## a-SiO2 with 4.1 surface OH sites per nm², band of the C-C stretch of CH3 bonded to C (mixed with the rock of CH3 bonded to C; the higher in wavenumber of 2 such; 2 modes per cell) at the reacting site after the step O-H* + SiMe3(NEt2) → O-SiMe2(NEt2)* + CH4, computational cell 1.5 nm² in area
r²SCAN+rVV10 results
remark: one small patch, and a learned potential made the glass; the product may have lower forms
mean bond length ⟨r⟩ of the stretching bonds: 1.524 Å
Cartesian IFC between the bonded atoms in the bond direction: 18.1 eV/Å²
share of the assigned vibration in the band: 40 %

## hydroxyl-covered monoclinic HfO2(001) with 7.6 bridged OH groups per nm², band of the O-H stretch of OH bonded to two Hf and Mo (one mode per cell) at the reacting site before the step O-H* + O-MoO2Cl* → (O)2MoO2* + HCl (earlier: MoO2Cl2 binds at O-H and loses Cl as HCl), computational cell 1.1 nm² in area
DFT (PBEsol) results
mean bond length ⟨r⟩ of the stretching bonds: 0.977 Å

## clean β-Si3N4(0001) slab, band of the N-C stretch of CH2 bonded to C and N (mixed with the rock of CH3 bonded to C; the 2nd highest in wavenumber of 4 such; one mode per cell) at the reacting site after the step Hf(NEtMe)4 → Hf(NEtMe)3* + NEtMe*, computational cell 1.5 nm² in area
DFT (PBEsol) results
remark: the product may have lower forms
mean bond length ⟨r⟩ of the stretching bonds: 1.499 Å

## clean Si(001)-(2×1) surface, band of the Si-Si stretch of SiH bonded to two Cl and Si (mixed with the symmetric Si-Cl stretch of Cl bonded to Si; motion of the slab's own bonds; one mode per cell) at the reacting site after the step SiH2Cl2(g) → SiHCl2* + H* (at the two atoms of one dimer (bare Si and bare Si)), computational cell 2.4 nm² in area
r²SCAN+rVV10 results
remark: the product may have lower forms
mean bond length ⟨r⟩ of the stretching bonds: 2.319 Å
Cartesian IFC between the bonded atoms in the bond direction: 9.9 eV/Å²
share of the assigned vibration in the band: 32 %